## sulvanite-type Cu3VSe4
PET-OMat-S (machine-learned potential) results
formation energy: -0.49 eV/atom

## In2PSb in R-3m
PBE+D4 results
remark: doubtful: it includes the strain energy of another functional's geometry
formation energy: -0.03 eV/atom

## HfTe2 in P-3m1, no. 164, freestanding sheet, 1 layer
PBE+D3(BJ) results
formation energy: -0.68 eV/atom

## W2MoS5Se in Cm, no. 8
r2SCAN+D3(BJ) results
formation energy: -0.96 eV/atom

## Zr8SiCN6 in C2/m, no. 12
AM05 results
formation energy: -1.51 eV/atom

## YSc4N5 in I4/m, no. 87
SevenNet-0 (machine-learned potential) results
formation energy: -1.89 eV/atom

## tetragonal perovskite SrRuO3 in I4/mcm, no. 140
PBEsol results
remark: doubtful: it includes the strain energy of another functional's geometry
formation energy: -2.00 eV/atom

## TiO2 in P3121, no. 152
SevenNet-l3i5+D3(BJ) (machine-learned potential) results
formation energy: -2.93 eV/atom
experiment: TiO2 (phase not stated): formation enthalpy -944.7 kJ/mol (298 K)

## LaAc3 in Pm-3m, no. 221
PBEsol results
formation energy: 0.01 eV/atom

## α-Si3N4 in P31c, no. 159
PBE+D3 results
remark: doubtful: it includes the strain energy of another functional's geometry
formation energy: -1.18 eV/atom
experiment: formation enthalpy -828.9 kJ/mol (α)

## BiSbP2O10 in P-1, no. 2
BLYP results
remark: doubtful: it includes the strain energy of another functional's geometry
formation energy: -1.58 eV/atom

## HfTiN2Cl2 in P21/m, no. 11
r2SCAN+rVV10 results
remark: doubtful: it includes the strain energy of another functional's geometry
formation energy: -2.05 eV/atom

## WMoSi4 in P21/m
PBEsol results
formation energy: -0.53 eV/atom

## Ge4Si3C in P3m1
LDA results
remark: doubtful: it includes the strain energy of another functional's geometry
formation energy: 0.34 eV/atom

## NaBaBi in P-62m, no. 189
PBEsol results
formation energy: -0.80 eV/atom

## Cd6S5Te in P3m1
r2SCAN+D3(BJ) results
formation energy: -0.74 eV/atom

## Ge2N2O in Cmc21, no. 36
MACE-MPA-0+D3(BJ) (machine-learned potential) results
formation energy: -0.69 eV/atom

## Ge2Bi2S5 in Cm
PET-OMat-S (machine-learned potential) results
formation energy: -0.26 eV/atom

## Bi2Sb4Te9 in Cm, no. 8
PBE+D3(BJ) results
formation energy: -0.16 eV/atom

## Bi2Sb2Se3Te3 in C2/m, no. 12
r2SCAN+D4 results
remark: doubtful: it includes the strain energy of another functional's geometry
formation energy: -0.26 eV/atom

## AlInGa2S6 in R3, no. 146
SCAN results
remark: doubtful: it includes the strain energy of another functional's geometry
formation energy: -0.77 eV/atom

## GaIn3O6 in Cm, no. 8
PBE results
formation energy: -1.58 eV/atom

## Cd3F2Cl4 in I4/mmm, no. 139
PBEsol+D3(BJ) results
formation energy: -1.36 eV/atom

## alpha-CdIn2Se4
PBEsol results
formation energy: -0.53 eV/atom

## IrPtSi2 in P21/m
PET-OMat-S (machine-learned potential) results
formation energy: -0.73 eV/atom

## Pt3TeSe3S2 in R3, no. 146
PBEsol results
formation energy: -0.39 eV/atom

## SiGe3S8 in C2, no. 5
PBE results
formation energy: -0.34 eV/atom

## TiMoN2 in P-3m1, no. 164
PBEsol results
remark: doubtful: it includes the strain energy of another functional's geometry
formation energy: -1.24 eV/atom

## Sr3CdIrO6 in R-3c, no. 167
LDA results
formation energy: -2.33 eV/atom

## Ge3As4 in P31c, no. 159
PBE results
remark: doubtful: it includes the strain energy of another functional's geometry
formation energy: 0.12 eV/atom

## SnGe2Si5 in Amm2, no. 38
r2SCAN results
remark: doubtful: it includes the strain energy of another functional's geometry
formation energy: 0.08 eV/atom

## stishovite (SiO2) in P42/mnm, no. 136
MACE-MPA-0 (machine-learned potential) results
formation energy: -2.78 eV/atom
experiment: formation enthalpy -874.4 kJ/mol, or -3.0207 eV/atom (stishovite, 298 K)